Q: What does rev-vdW-DF2//r2SCAN+rVV10 give for the reaction SiH2(g) → SiH2* (addition to dangling bonds; the Si atom bridges the two sites) at two neighbouring atoms of a step's edge (bare Si and bare Si) on 2×1-reconstructed Si(001) with unrebonded SB steps, otherwise H-terminated (surface supercell of 4.73 nm²) (remark: not checked against measurements; a structure isn't fully relaxed)?
A: The energy of reaction, from isolated reactants to product is -3.80 eV.

Task: estimate the PBEsol result for F migration by the interstitial mechanism in anatase TiO2 in I41/amd (path: the lowest for long-range travel within one plane, charge +1) (remark: a rival form or path lies close; not checked against measurements).
Answer: ΔP_min, lowest principal value of the transition-state elastic dipole tensor less the orientational average of the ground-state one (P > 0 for expansion) -0.2 eV, second-largest eigenvalue of the migration dipole tensor P_sad − ⟨Pgs⟩, ground state averaged over its orientations, positive sign for dilation 0.6 eV and maximum eigenvalue of the elastic dipole difference P_saddle − ⟨Pgs⟩, with ⟨ ⟩ the average over orientations (positive = expansive) 2.1 eV